PtZrSi(10-10) slab (No. 189), 9.5 Å slab | r2SCAN+D3(BJ) (remark: doubtful: it includes the strain energy of another functional's geometry) | surface energy per unit area: 2.52 J/m2
CuBa2P2O8(001) slab (No. 12), 6.6 Å slab | hybrid DFT (HSE06) (remark: not the ground state) | computed band gap: 3.65 eV